monoclinic hafnium oxide, Ti_Hf–N_O complex, charge 0, spin 1/2, on the O site with 3 Hf at a mean 2.08 Å, about C1 symmetry, nucleus: Ti with 6 O at 1.87 to 2.29 Å and 1 N at 1.95 Å, part of the defect, 1.95 Å from the atom with the most spin; PBEsol on HSE06 geometries (remark: not checked against measurements; this charge is never the stable one); nuclear quadrupole coupling constant CQ of ⁴⁷Ti: -29.6 MHz
monoclinic zirconia, Y_Zr–Ge_Zr complex, charge -1, atom: O with 1 Ge at 1.85 Å, 1 Zr at 2.15 Å and 1 Y at 2.29 Å, 1.8 Å from the defect; PBEsol ΔSCF on r2SCAN geometries (remark: such values missed their lab check); O 1s core-level shift relative to the same site in the perfect crystal: -0.17 eV; O 1s core-level shift with respect to the site-averaged pristine bulk value: -0.39 eV
diamond cubic silicon [Fd-3m, no. 227], S_Si–N_Si complex, charge 0, spin 1/2, about C3v symmetry, nucleus: S with 3 Si at 2.31 Å, part of the defect, 2.31 Å from the atom with the most spin; HSE06 hybrid DFT (remark: the cell is far too small for this state; sensitive to the k-mesh; the isotropic part lacks core polarization); smallest-magnitude principal value of the ³³S hyperfine tensor: 136 MHz; principal component of A(³³S) with the second-largest magnitude: 136 MHz; ³³S HFC tensor principal component (largest in magnitude): 140 MHz
amorphous indium gallium oxide (In:Ga = 2:1 in atomic ratio) with interstitial hydrogen, Fermi level at the conduction band minimum, against ½H2; HSE06 (relaxed in HSE06) (remark: a learned potential made the glass; the activation energy is too high, to judge by measurements); sample-to-sample σ of the lowest-site formation energy plus long-range migration barrier, q = +1: 0.08 eV
disilicon dinitride oxide [Cmc2_1, no. 36], (110) slab, sinoite structure, axes c < b < a, 18.7 Å slab, relaxed in the 1×1 cell, cut between atomic planes 1.47 Å apart, with N outermost on both sides, for the outermost N atom; r2SCAN meta-GGA; outward relaxation relative to the bulk-terminated position: -0.05 Å; magnitude of the lateral shift from the unrelaxed bulk position: 0.10 Å; partial charge from Bader analysis: -2.20 e; closest N-Si contact: 1.598 Å
germanium and tin co-doped tetragonal-phase ZrO2 (P42/nmc), at 3.12% and 3.12% of cation sites, respectively, stress-free, one quasi-random Zr30GeSnO64 cell; r2SCAN+rVV10; mean Bader charge on Ge atoms: 2.49 e; mean Bader charge on Zr atoms: 2.70 e; mean Bader charge on Sn atoms: 2.59 e; mean Bader charge on O atoms: -1.34 e
SiFN(CH3)2 adsorbed on Ni/Si-terminated NiSi(010) (axes b < a < c); rev-vdW-DF2; minimum adsorbate–surface N–Si distance: 1.94 Å; minimum adsorbate–surface Si–Ni distance: 2.25 Å; shortest Si-Si bond length at the adsorbate/surface interface: 2.37 Å; largest C-N bond length inside the adsorbate: 1.50 Å; intramolecular N–Si bond length of the adsorbed species: 1.94 Å; intramolecular Si–F bond length of the adsorbed species: 1.63 Å
rhodium silicide [Pnma, no. 62], In in solid solution, rich limits set by the pure elements or spontaneous vacancies, ignoring other compounds; PBEsol on r2SCAN geometries (remark: not checked against measurements); Rh-rich equilibrium activation enthalpy of interstitial diffusion, with its most stable site as the zero of energy: 5.70 eV; Si-rich equilibrium activation enthalpy of interstitial diffusion, with its most stable site as the zero of energy: 4.66 eV